Simulation summary

According to DFT (PBEsol), Cs₄BeBi₂ [R3̄m, #166] has an electron effective mass of 0.24 m_e.
At the DFT (r2SCAN) level, LuZnPO [R3̄m, #166] shows a static dielectric constant of 18.
According to PET-OMAD-S (machine-learned potential), TaW3N4 [Amm2] has a volume of 10 Å³/atom.
According to DFT-LDA, ordered Ba₀.₅Ca₀.₅Mo₂O₄ [Amm2, #38] (uniaxial strain ∥ [001]: +3.6%, transverse dimensions constant) has a calculated band gap of 0.0 eV.
According to DFT (PBEsol), Cs₂Au₂ZrS₃Se [P1, #1] has a density of 6.131 g/cm³, a mean distance to the nearest neighbour of 2.705 Å, a lattice constant a of 6.017 Å, a lattice constant b of 6.020 Å, a lattice constant c of 7.545 Å and a mean distance from the Au site to its 4 nearest neighbours of 2.560 Å.
According to DFT (r2SCAN), ZrNi₅ [Cmmm, #65] (+0.8% [010] uniaxial strain) has a volume of 12 Å³/atom.
At the r2SCAN+D4 level, SrMgAg2Al2 [C2/m] shows a density of states within about 0.4 eV of the Fermi level of 0.366 states/eV per atom.
According to HSE12s, Ca₂La₄CoNi₃ [Cm, #8] (-1% equibiaxial strain in (001)) has a calculated band gap of 0.0 eV.
According to EAM (force field), TaAlCu₄ [F4̄3m, #216] has a bulk modulus of 112 GPa.
According to DFT (r2SCAN), CaNiPN [P4/nmm, #129] has a density of states within about 0.2 eV of the Fermi level of 0.373 states/eV per atom.
According to r2SCAN+rVV10, Na₂InPb [F4̄3m, #216] has a volume of 27 Å³/atom.
At the DFT (r2SCAN) level, La₂ZrTaGe₂ [Immm, #71] (lattice parameters set to La₂HfZrGe₂ values) shows a lowest optical phonon at the zone centre (negative if imaginary) of 64.90 cm⁻¹.
At the DFT (r2SCAN) level, K₅CuO₄ [C2/m, #12] shows a formation energy of -1.1 eV/atom.
According to hybrid DFT (HSE06), ScInAlN₃ [P3m1, #156] has a calculated band gap of 2.9 eV.
According to DFT-LDA, TiVGe [I4/mmm, #139] (uniaxial strain ∥ [100]: +1%, transverse dimensions constant) has a density of states within about 0.2 eV of the Fermi level of 0.607 states/eV per atom.
At the rSCAN level, NbRuNiAl [P4mm, #99] shows a density of states within about 0.2 eV of the Fermi level of 0.823 states/eV per atom and a mean Fermi velocity of 3.413 10⁵ m/s.